With r²SCAN+rVV10, we obtain for Y3Sn2Ge3 (Cmcm, No. 63) a volumetric mass density of 6.43 g/cm^3, an energy above the convex hull of competing phases of 4 meV/atom, an energy of cohesion of 4.81 eV atom⁻¹ and a density of states at the Fermi energy of 0.44 per eV per atom.
Calculations on Na2PdH4 (I4/mmm) (temperature: 600, bands: hse06, doping: 21) with Boltzmann transport at a constant relaxation time (r²SCAN's bands fitted to HSE06's, with spin-orbit coupling) yield a Seebeck coefficient at 600 K and an electron concentration of 10²¹ cm⁻³ in the constant relaxation time approximation of -61 μV K⁻¹, a conductivity effective mass m*c at 600 K for an electron concentration of 10²¹ cm⁻³ of 0.51 m₀, an n-type Fermi surface complexity factor Nv*K* (10²¹ cm⁻³, 600 K) of 2.9, a doping-optimized n-type power factor at 600 K for a 10 fs scattering time of 24.8 μW/(cm K²), a doping-optimised n-type power factor along the most favourable axis at 600 K for a 10 fs scattering time of 25.0 μW/(cm K²) and a thermoelectric power factor (PF) anisotropy ratio, best/worst axis, with electron doping optimized for the best axis (T = 600 K) of 1.0.
With r2SCAN, we obtain for Sr3ZnSi2O8 (C2/c) a volumetric mass density of 4.73 g/cm^3 and an energy of cohesion of 5.81 eV atom⁻¹.
With PBEsol, we obtain for LiMgB (F-43m, No. 216) (wavelength: 250, thickness: 10) a b* value of 34, a chroma of 35, a fraction of incident solar radiation absorbed by a flat surface of 21 %, a visible light transmittance of a film 10 nm thick of 65 %, a width of the hyperbolic energy window of 0.00 eV and a 250 nm reflectivity contrast between light polarizations of 0 points.
With r²SCAN+rVV10, we obtain for ZrNI (C2/c) (remark: without LO-TO splitting) a highest-frequency Γ mode without LO–TO splitting of 657 cm^-1.
Calculations on HfSiTe4 (C2/m) with r²SCAN+rVV10 with independent particles and r²SCAN+rVV10's gap, where absorption reaches 1 per μm (remark: by direct transitions alone, 0.23 eV above the indirect gap) yield an optical absorption edge taken at α = 1 μm⁻¹ of 0.69 eV.
With HSE06, we obtain for Ca3YBC5 (Pm, No. 6) a calculated direct gap Eg^dir of 1.32 eV.
Calculations on NaCl-type InSe with r2SCAN yield a volumetric mass density of 6.39 g/cm^3, an energy of cohesion of 3.01 eV atom⁻¹ and a density of states at the Fermi energy of 0.511 per eV per atom. When InSe (phase not stated) is measured, the density is 5.55 g/cm³.
With r2SCAN, we obtain for NaCl-type RhH (spin-unpolarized) an average volume per atom of 8.1 Å3/atom.
With r2SCAN, we obtain for IrPt2B3 (P-6m2) an average volume per atom of 11.4 Å3/atom.
With r2SCAN, we obtain for Li5NdB16O28 (P1, No. 1) an enthalpy of formation of -2.63 eV atom⁻¹.
With HSE06, we obtain for Na3H3Se2S (P21/m, No. 11) a calculated direct gap Eg^dir of 3.78 eV.